According to the study of a defect (r2SCAN+rVV10, against HSE06's band edges), H at an interstitial site (H(i)) in orthorhombic Mo3TeS5 [No. 36] has a defect formation energy for a midgap Fermi level, minimized over the allowed atomic chemical potentials of 1.76 eV.
At the the study of a defect (r2SCAN+rVV10, against HSE06's band edges) level, an As-for-Se substitution (As(Se)) in triclinic W2BiSe3SBr2Cl [No. 1] shows a defect formation energy for a midgap Fermi level, minimized over the allowed atomic chemical potentials of 0.87 eV.
At the the study of a defect (r2SCAN+rVV10, against HSE06's band edges) level, P on S's site in LiYS2 [R-3m] shows a defect formation energy for a midgap Fermi level, minimized over the allowed atomic chemical potentials of 1.40 eV.
At the the study of a defect (r2SCAN, against HSE06's band edges) level, Cl at an interstitial site (Cl(i)) in monoclinic Bi2GeTeO8 [No. 13] shows a defect formation energy for a midgap Fermi level, minimized over the allowed atomic chemical potentials of 5.34 eV and an E_f(Cl_i) at E_F = E_VBM + E_g/2 with μ_Cl at its elemental value of 4.14 eV.
According to the study of a defect (r2SCAN, against HSE06's band edges, with one trapped carrier's self-interaction removed), Cl at an interstitial site (Cl(i)) in K2NiF4-type Ca2GeO4 has a defect formation energy for a midgap Fermi level, minimized over the allowed atomic chemical potentials of 3.94 eV and an E_f(Cl_i) at E_F = E_VBM + E_g/2 with μ_Cl at its elemental value of 2.40 eV.
According to the study of a defect (r2SCAN, against HSE06's band edges), He at an interstitial site (He(i)) in monoclinic Sc2SiO5 [No. 14] has a defect formation energy for a midgap Fermi level, minimized over the allowed atomic chemical potentials of 1.13 eV and an energy to form the interstitial from its elemental reservoir at a mid-gap Fermi level of 1.13 eV.
At the the study of a defect (r2SCAN, against HSE06's band edges) level, interstitial H in LiBeSb [P63mc] shows a defect formation energy for a midgap Fermi level, minimized over the allowed atomic chemical potentials of 1.69 eV.
At the the study of a defect (r2SCAN, against HSE06's band edges) level, F at an interstitial site (F(i)) in akimotoite (MgSiO3) shows a defect formation energy for a midgap Fermi level, minimized over the allowed atomic chemical potentials of 4.14 eV and an E_f(F_i) at E_F = E_VBM + E_g/2 with μ_F at its elemental value of 0.77 eV.
According to the study of a defect (r2SCAN, against HSE06's band edges, with one trapped carrier's self-interaction removed), interstitial H in BAs [R3m] has a defect formation energy for a midgap Fermi level, minimized over the allowed atomic chemical potentials of 2.80 eV.
At the the study of a defect (r2SCAN, against HSE06's band edges) level, H at an interstitial site (H(i)) in beta-MoMgO4 [No. 12] shows a defect formation energy for a midgap Fermi level, minimized over the allowed atomic chemical potentials of 0.43 eV.
According to the study of a defect (r2SCAN+rVV10, against HSE06's band edges), H at an interstitial site (H(i)) in orthorhombic HgAgTeI [No. 19] has a defect formation energy for a midgap Fermi level, minimized over the allowed atomic chemical potentials of 1.72 eV and an E_f(H_i⁺, E_F = E_VBM) of 0.71 eV.
At the the study of a defect (r2SCAN+rVV10, against HSE06's band edges) level, H at an interstitial site (H(i)) in tetragonal Be4HgTe5 [No. 82] shows a defect formation energy for a midgap Fermi level, minimized over the allowed atomic chemical potentials of 1.67 eV.